First-principles data

Compound	Case	Functional	Remark	Result
H-covered Si(001)-2×1 with rebonded SB steps	reaction Ge2H6(g) + H* → GeH3* + GeH4(g) (exchange with a surface group; the molecule's Ge atom gives one of its own H atoms to the leaving group, and takes the surface's) at a surface Si atom that is rebonded to a step, 4.73 nm² supercell	transition-state theory on r2SCAN+rVV10	not checked against measurements	log₁₀ of the rate of crossing the barrier from the gas, per free site, in s⁻¹, at p = 1 Torr and T = 400 °C -5.7; log₁₀ of the rate of crossing the barrier from the gas, per free site, in s⁻¹, at p = 1 Torr and T = 600 °C -3.6; log₁₀ of the rate of crossing the barrier from the gas, per free site, in s⁻¹, at p = 1 Torr and T = 800 °C -2.2; log₁₀ of the rate of crossing the barrier from the gas, per free site, in s⁻¹, at p = 1 Torr and T = 1000 °C -1.2; log10 k_ads→TS (k in s⁻¹) at 400 °C 2.3; log10 k_ads→TS (k in s⁻¹) at 600 °C 4.8
amorphous In-Ga-Zn-O (In:Ga:Zn = 3:1:1)	O atom (bonded to 3 In and 1 Ga at 2.00 to 2.32 Å), pristine structure from quench run 6	r2SCAN	such values missed their lab check; a learned potential made the glass	¹⁷O quadrupole coupling constant (C_Q) 2.38 MHz; quadrupole asymmetry parameter η 0.17
GaAs (F-43m) with Ti replacing 3.12% of the Ga atoms (6.9×10²⁰ cm⁻³)	periodic doping, neutral charge state, lattice vectors held at pristine r2SCAN values, -42m symmetry at the dopant, SOC off	r2SCAN	not checked against measurements; another form is close in energy, and other methods may prefer it	computed second-lowest majority-spin in-gap impurity band, mean energy above the VBM 1.03 eV; computed lower edge of the second-lowest majority-spin in-gap impurity band relative to the valence band maximum 0.97 eV; computed E_top of the second-lowest majority-spin gap impurity band, referenced to E_V 1.10 eV; occupation of the second-lowest majority-spin in-gap impurity band 0.0 %; percentage of the second-lowest majority-spin gap impurity band residing on the Ti atom 79 %; percentage of the second-lowest-energy majority-spin dopant-induced gap band residing on atoms next to titanium 3 %
layered perovskite Sr₄Ti₃O₁₀ (Ruddlesden-Popper type) with Pb occupying 4 of the Sr sites in every 2 formula units	most stable configuration found, fully relaxed cell, P1 symmetry	r2SCAN+rVV10	not checked against measurements; its symmetry isn't settled	maximum O displacement from the ideal position 0.65 Å